Formula	Method	Enthalpy of formation [eV/atom]
ilmenite-type zinc metagermanate	r²SCAN	-1.76